MnZnSnSe4 [Imma, No. 74], neutral native Se interstitial (Se_i), 28-atom supercell / HSE06 / density of electronic states g(E) within roughly 0.4 eV on either side of the Fermi level 0.108 states/eV per atom / spin polarisation near the Fermi level 41.36 % / net μ_spin per cell 19.54 Bohr magnetons / maximum site-projected spin moment 4.526 Bohr magnetons
Mg3AgIn12 [P4/mmm, No. 123], substitutional Ga impurity at the In site (Ga_In) (site 2 of 5), with 4.17% gallium / r2SCAN / density of electronic states g(E) within roughly 0.4 eV on either side of the Fermi level 0.391 states/eV per atom
Cd2Zn5S6Se [R3m, No. 160], neutral Se on the Zn site (Se_Zn) (site 1 of 5), 42-atom supercell / LDA / theoretical width of the largest electronic gap close to EF 0.614 eV / theoretical HOMO-LUMO energy gap ΔEHL 0.614 eV
La2AuAl6Ge4(10-11) slab [R-3m, No. 166], 11.0 Å thick / r2SCAN / mean nearest-neighbor separation 2.603 Å / geometric slab thickness excluding atomic radii 10.05 Å / shortest interatomic distance 2.436 Å
W2Ir3Zn [P4/mmm, No. 123] / MS-PBEl (remark: doubtful) / density of electronic states g(E) within roughly 0.4 eV on either side of the Fermi level 0.458 states/eV per atom
TaNb7As3P5 [C2, No. 5], neutral As vacancy (V_As) (next to 6 Nb), 32-atom supercell, referenced to the pure elements / r2SCAN+SOC / formation energy E_f 4.0 eV
Cu12InGaSn2 [P-6m2, No. 187] / r2SCAN+D3(BJ) / theoretical Eg 0.0 eV
antimony telluride iodide [C2/m, No. 12], substitutional S impurity at the Te site (S_Te), substituted fraction x = 1/12 / HSE06+D3(BJ) / theoretical width of the largest electronic gap close to EF 1.229 eV / theoretical HOMO-LUMO energy gap ΔEHL 1.229 eV; vs experimental value: undoped SbTeI (phase not stated): optical gap 1.28 eV (in the basal plane, light polarised E perpendicular to c)